Calculated properties

We ran r2SCAN meta-GGA on tetragonal Al1 Nb5 Sb2 [I4/mcm] and found that its colour CIELAB (L*) is 79, its colour CIELAB (a*) is 0.00, its colour CIELAB (b*) is 3 and its colour CIELAB (C*) is 3.
When tetragonal Pt6 Rh1 Sc1 [P4/mmm] is calculated with r2SCAN meta-GGA, the colour CIELAB (L*) is 84, the colour CIELAB (a*) is -3, the colour CIELAB (b*) is 0.00 and the colour CIELAB (C*) is 3.
We ran r2SCAN meta-GGA on tetragonal Au1 Hf1 [P4/nmm] and found that its colour CIELAB (L*) is 75, its colour CIELAB (a*) is 0.00, its colour CIELAB (b*) is -5 and its colour CIELAB (C*) is 5.
We ran r2SCAN meta-GGA on Zr4AgAuC2 [Amm2] and found that its colour CIELAB (L*) is 74, its colour CIELAB (a*) is 3, its colour CIELAB (b*) is 6 and its colour CIELAB (C*) is 7.
When tetragonal Ga2 Pd1 Rh1 [P4/mmm] is calculated with r2SCAN meta-GGA, the colour CIELAB (L*) is 74, the colour CIELAB (a*) is 3, the colour CIELAB (b*) is 3 and the colour CIELAB (C*) is 5.
We ran r2SCAN meta-GGA on tetragonal Cu1 Ge4 La2 Rh3 [P4̄m2] and found that its colour CIELAB (L*) is 73, its colour CIELAB (a*) is 3, its colour CIELAB (b*) is 5 and its colour CIELAB (C*) is 6.
When trigonal Se1 Te2 [P3̄m1] is calculated with r2SCAN+rVV10, the colour CIELAB (L*) is 98, the colour CIELAB (a*) is 0.00, the colour CIELAB (b*) is 0.00 and the colour CIELAB (C*) is 0.00.
We ran r2SCAN meta-GGA on tetragonal Al5 Ca1 Pd1 [P4/mmm] and found that its colour CIELAB (L*) is 84, its colour CIELAB (a*) is -2, its colour CIELAB (b*) is 5 and its colour CIELAB (C*) is 6.
We ran r2SCAN meta-GGA on orthorhombic Au1 In5 Y6 [Cmmm] and found that its colour CIELAB (L*) is 80, its colour CIELAB (a*) is 2, its colour CIELAB (b*) is 0.00 and its colour CIELAB (C*) is 2.
We ran r2SCAN meta-GGA on tetragonal Au1 Pd4 Sc5 [P4/mmm] and found that its colour CIELAB (L*) is 69, its colour CIELAB (a*) is 9, its colour CIELAB (b*) is 26 and its colour CIELAB (C*) is 28.
We ran r2SCAN meta-GGA on tetragonal Co1 La1 Sn3 [I4mm] and found that its colour CIELAB (L*) is 78, its colour CIELAB (a*) is 2, its colour CIELAB (b*) is 3 and its colour CIELAB (C*) is 4.
We ran r2SCAN meta-GGA on orthorhombic Au3 La2 Ni1 [Pmm2] and found that its colour CIELAB (L*) is 75, its colour CIELAB (a*) is 3, its colour CIELAB (b*) is -1 and its colour CIELAB (C*) is 3.
When tetragonal Ni1 Pd1 Rh4 [P4/mmm] is calculated with r2SCAN meta-GGA, the colour CIELAB (L*) is 90, the colour CIELAB (a*) is 0.00, the colour CIELAB (b*) is 2 and the colour CIELAB (C*) is 2.
When Mg2Ag3 [C2/m] is calculated with r2SCAN meta-GGA, the colour CIELAB (L*) is 84, the colour CIELAB (a*) is 3, the colour CIELAB (b*) is -5 and the colour CIELAB (C*) is 6.
We ran r2SCAN meta-GGA on monoclinic La1 P6 Y5 [C2/m] and found that its colour CIELAB (L*) is 65, its colour CIELAB (a*) is 2, its colour CIELAB (b*) is 0.00 and its colour CIELAB (C*) is 2.
When MgCuZn [Imma] is calculated with r2SCAN meta-GGA, the colour CIELAB (L*) is 87, the colour CIELAB (a*) is 1, the colour CIELAB (b*) is 7 and the colour CIELAB (C*) is 7.